Simulation summary

| Compound | System | Method | Remark | Result |
|---|---|---|---|---|
| polar orthorhombic ZrO₂ (space group 29) with a cation-site Ce fraction of 6.25% | (111) film, -3% biaxial strain, Zr₃₀Ce₂O₆₄ SQS cell, single domain, axis 1 = long axis, axis 3 ∥ P (fluorite reference) | r2SCAN meta-GGA | not checked against measurements | e33 piezoelectric coefficient -2.60 C m⁻²; e31 piezoelectric coefficient -1.32 C m⁻²; e32 piezoelectric coefficient -2.35 C m⁻²; e15 piezoelectric coefficient -0.10 C m⁻²; e24 piezoelectric coefficient 0.90 C m⁻² |
| P6_3mc GaN | coherently strained (0001) film, +3% biaxial, one polarization domain | GGA-PBEsol | not checked against measurements | e33 piezoelectric coefficient 1.10 C m⁻²; e31 piezoelectric coefficient -0.14 C m⁻²; e15 piezoelectric coefficient -0.14 C m⁻²; effective thin-film piezoelectric coefficient e31,f -0.41 C m⁻² |
| polar Pca2₁ phase of Hf₀.₅Zr₀.₅O₂ with 6.25 cat.% Sc and compensating vacancies on 1.56% of O sites | (001) film, +3% biaxial strain, Hf₁₅Zr₁₅Sc₂O₆₃ SQS cell, single domain, axis 1 = long axis, axis 3 ∥ P (fluorite reference) | r2SCAN+rVV10 | not checked against measurements | e33 piezoelectric coefficient -2.29 C m⁻²; e31 piezoelectric coefficient -3.56 C m⁻²; e32 piezoelectric coefficient -2.12 C m⁻²; e15 piezoelectric coefficient -0.69 C m⁻²; e24 piezoelectric coefficient 0.34 C m⁻² |
| polar Pca2₁ phase of Hf₀.₅Zr₀.₅O₂ with 3.12 cat.% Sr and compensating vacancies on 1.56% of O sites | (111) film, +3% biaxial strain, Zr₁₆Hf₁₅SrO₆₃ SQS cell, single domain, axis 1 = long axis, axis 3 ∥ P (fluorite reference) | DFT-LDA | not checked against measurements; functionals disagree widely | e33 piezoelectric coefficient -1.20 C m⁻² |
| wurtzite ZnO | (0001) film at 0% biaxial strain, single domain | r2SCAN meta-GGA | not checked against measurements | e33 piezoelectric coefficient 1.26 C m⁻²; e31 piezoelectric coefficient -0.64 C m⁻²; e15 piezoelectric coefficient -0.50 C m⁻²; effective thin-film piezoelectric coefficient e31,f -1.28 C m⁻² |
| wurtzite GaN with Ca on 16.7% of the cation sites and Sn on 16.7% of the cation sites | stress-free, one quasi-random Ga32Ca8Sn8N48 cell, single domain | HSE06 hybrid DFT | not checked against measurements | e33 piezoelectric coefficient 1.02 C m⁻²; e31 piezoelectric coefficient -0.48 C m⁻²; e15 piezoelectric coefficient -0.32 C m⁻²; effective thin-film piezoelectric coefficient e31,f -0.86 C m⁻² |
| polar Pca2₁ phase of HfO₂ with 6.25 cat.% Sc and compensating vacancies on 1.56% of O sites | fully relaxed, one Hf₃₀Sc₂O₆₃ special quasirandom structure (SQS), single-domain, x_1 along the long axis and x_3 along P, with P referenced to fluorite | r2SCAN+rVV10 | not checked against measurements | e33 piezoelectric coefficient -1.25 C m⁻²; e31 piezoelectric coefficient -1.37 C m⁻²; e32 piezoelectric coefficient -1.34 C m⁻²; e15 piezoelectric coefficient -0.20 C m⁻²; e24 piezoelectric coefficient 0.61 C m⁻² |
| wurtzite AlN with Zn on 12.5% of the cation sites and Hf on 12.5% of the cation sites | stress-free, one quasi-random Al36Zn6Hf6N48 cell, single domain | DFT-LDA | not checked against measurements | e33 piezoelectric coefficient 2.44 C m⁻²; e31 piezoelectric coefficient -0.82 C m⁻²; e15 piezoelectric coefficient -0.32 C m⁻²; effective thin-film piezoelectric coefficient e31,f -2.02 C m⁻² |
| wurtzite GaN with 8.33% Zn and 8.33% Si on the cation sublattice | (0001) monodomain film, in-plane biaxial strain 0%, a single quasi-random Ga₄₀Zn₄Si₄N₄₈ configuration | r2SCAN meta-GGA | not checked against measurements | e33 piezoelectric coefficient 0.67 C m⁻²; e31 piezoelectric coefficient -0.41 C m⁻²; e15 piezoelectric coefficient -0.27 C m⁻²; effective thin-film piezoelectric coefficient e31,f -0.58 C m⁻² |
| wurtzite AlN with B on 16.7% of the cation sites and Y on 16.7% of the cation sites | stress-free, one quasi-random Al32B8Y8N48 cell, single domain | GGA-PBEsol | not checked against measurements | e33 piezoelectric coefficient 1.98 C m⁻²; e31 piezoelectric coefficient -0.49 C m⁻²; e15 piezoelectric coefficient -0.37 C m⁻²; effective thin-film piezoelectric coefficient e31,f -1.30 C m⁻² |
| wurtzite GaN with Zn on 8.33% of the cation sites and Hf on 8.33% of the cation sites | stress-free, one quasi-random Ga40Zn4Hf4N48 cell, single domain | GGA-PBEsol | not checked against measurements | e33 piezoelectric coefficient 1.15 C m⁻²; e31 piezoelectric coefficient -0.50 C m⁻²; e15 piezoelectric coefficient -0.28 C m⁻²; effective thin-film piezoelectric coefficient e31,f -0.87 C m⁻² |
| polar Pca2₁ phase of HfO₂ with 3.12 cat.% Mg and compensating vacancies on 1.56% of O sites | fully relaxed, one Hf₃₁MgO₆₃ special quasirandom structure (SQS), single-domain, x_1 along the long axis and x_3 along P, with P referenced to fluorite | r2SCAN+rVV10 | not checked against measurements | e33 piezoelectric coefficient -1.25 C m⁻²; e31 piezoelectric coefficient -1.43 C m⁻²; e32 piezoelectric coefficient -1.40 C m⁻²; e15 piezoelectric coefficient -0.23 C m⁻²; e24 piezoelectric coefficient 0.61 C m⁻² |
| wurtzite Al₀.₆₇Sc₀.₃₃N with 8.33% Mg and 8.33% Si on the cation sublattice | σ = 0, monodomain, single SQS configuration, Al₂₄Sc₁₆Si₄Mg₄N₄₈ | GGA-PBEsol | not checked against measurements | e33 piezoelectric coefficient 2.83 C m⁻²; e31 piezoelectric coefficient -0.75 C m⁻²; e15 piezoelectric coefficient -0.26 C m⁻²; effective thin-film piezoelectric coefficient e31,f -2.94 C m⁻² |
| polar orthorhombic (Pca21) Hf0.5Zr0.5O2 with Gd on 12.5% of the cation sites, Ce on 6.25% of the cation sites and compensating vacancies on 3.12% of the O sites | stress-free, one quasi-random Hf13Zr13Gd4Ce2O62 cell, single domain, axis 1 the long one and 3 along the polarization as counted from fluorite | r2SCAN meta-GGA | not checked against measurements; the polar phase is strongly distorted; a more distorted form of the stress-free polar phase is lower; functionals disagree widely | e33 piezoelectric coefficient -0.76 C m⁻² |
| polar orthorhombic HfO₂ containing Zr on 50% of the cation sites in a planar arrangement, adjacent cation planes normal to the b axis being filled in turn | fully relaxed (zero stress), Hf₁₆Zr₁₆O₆₄ supercell, single ferroelectric domain, Voigt axes 1 ∥ long lattice vector and 3 ∥ P counted from fluorite | DFT-LDA | not checked against measurements | e33 piezoelectric coefficient -1.62 C m⁻²; e31 piezoelectric coefficient -1.23 C m⁻²; e32 piezoelectric coefficient -1.52 C m⁻²; e15 piezoelectric coefficient -0.17 C m⁻²; e24 piezoelectric coefficient 0.74 C m⁻² |
| wurtzite BeO with Zn on 8.33% of the cation sites | stress-free, one quasi-random Be44Zn4O48 cell, single domain | DFT-LDA | not checked against measurements | e33 piezoelectric coefficient 0.55 C m⁻²; e31 piezoelectric coefficient -0.31 C m⁻²; e15 piezoelectric coefficient -0.15 C m⁻²; effective thin-film piezoelectric coefficient e31,f -0.43 C m⁻² |
| wurtzite AlN with 12.5% Zn and 12.5% Ge on the cation sublattice | σ = 0, monodomain, single SQS configuration, Al₃₆Zn₆Ge₆N₄₈ | HSE06 hybrid DFT | not checked against measurements | e33 piezoelectric coefficient 1.23 C m⁻²; e31 piezoelectric coefficient -0.54 C m⁻²; e15 piezoelectric coefficient -0.33 C m⁻²; effective thin-film piezoelectric coefficient e31,f -0.88 C m⁻² |
| polar orthorhombic ZrO₂ containing Si on 6.25% of the cation sites in a planar arrangement, adjacent cation planes normal to the b axis being filled in turn | fully relaxed (zero stress), Zr₃₀Si₂O₆₄ supercell, single ferroelectric domain, Voigt axes 1 ∥ long lattice vector and 3 ∥ P counted from fluorite | GGA-PBEsol | not checked against measurements | e33 piezoelectric coefficient -2.09 C m⁻²; e31 piezoelectric coefficient -1.67 C m⁻²; e32 piezoelectric coefficient -1.77 C m⁻²; e15 piezoelectric coefficient -0.23 C m⁻²; e24 piezoelectric coefficient 0.93 C m⁻² |
| oxygen-doped wurtzite GaN (6.25% of the anion sites) with 2.08% compensating cation vacancies | relaxed lattice, Ga₄₇N₄₅O₃ simulation cell, single ferroelectric domain | r2SCAN meta-GGA | not checked against measurements | e33 piezoelectric coefficient 0.70 C m⁻²; e31 piezoelectric coefficient -0.44 C m⁻²; e15 piezoelectric coefficient -0.30 C m⁻²; effective thin-film piezoelectric coefficient e31,f -0.61 C m⁻² |
| polar Pca2₁ phase of ZrO₂ with 6.25 cat.% La and compensating vacancies on 1.56% of O sites | (001) film, -1% biaxial strain, Zr₃₀La₂O₆₃ SQS cell, single domain, axis 1 = long axis, axis 3 ∥ P (fluorite reference) | r2SCAN+rVV10 | not checked against measurements | e33 piezoelectric coefficient -1.39 C m⁻²; e31 piezoelectric coefficient -1.21 C m⁻²; e32 piezoelectric coefficient -1.95 C m⁻²; e15 piezoelectric coefficient -0.17 C m⁻²; e24 piezoelectric coefficient 0.75 C m⁻² |
| wurtzite GaN with 6.25% Zn and 2.08% W on the cation sublattice | σ = 0, monodomain, single SQS configuration, Ga₄₄Zn₃WN₄₈ | r2SCAN meta-GGA | not checked against measurements | e33 piezoelectric coefficient 0.70 C m⁻²; e31 piezoelectric coefficient -0.41 C m⁻²; e15 piezoelectric coefficient -0.26 C m⁻²; effective thin-film piezoelectric coefficient e31,f -0.59 C m⁻² |
| wurtzite GaN alloyed with Sc at 33.3% of the cation sites | (0001) monodomain film, in-plane biaxial strain -3%, a single quasi-random Ga₃₂Sc₁₆N₄₈ configuration | DFT-LDA | not checked against measurements | e33 piezoelectric coefficient 0.84 C m⁻²; e31 piezoelectric coefficient -0.67 C m⁻²; e15 piezoelectric coefficient -0.47 C m⁻²; effective thin-film piezoelectric coefficient e31,f -1.05 C m⁻² |
| polar orthorhombic (Pca21) ZrO2 with Sr on 6.25% of the cation sites and compensating vacancies on 3.12% of the O sites | stress-free, one quasi-random Zr30Sr2O62 cell, single domain, axis 1 the long one and 3 along the polarization as counted from fluorite | GGA-PBEsol | not checked against measurements | e33 piezoelectric coefficient -1.45 C m⁻²; e31 piezoelectric coefficient -1.11 C m⁻²; e32 piezoelectric coefficient -1.95 C m⁻²; e15 piezoelectric coefficient -0.28 C m⁻²; e24 piezoelectric coefficient 0.61 C m⁻² |
| polar orthorhombic ZrO₂ (space group 29) with a cation-site Ti fraction of 6.25% | (001) film, +1% biaxial strain, Zr₃₀Ti₂O₆₄ SQS cell, single domain, axis 1 = long axis, axis 3 ∥ P (fluorite reference) | r2SCAN+rVV10 | not checked against measurements | e33 piezoelectric coefficient -2.24 C m⁻²; e31 piezoelectric coefficient -3.17 C m⁻²; e32 piezoelectric coefficient -2.47 C m⁻²; e15 piezoelectric coefficient -0.54 C m⁻²; e24 piezoelectric coefficient 0.64 C m⁻² |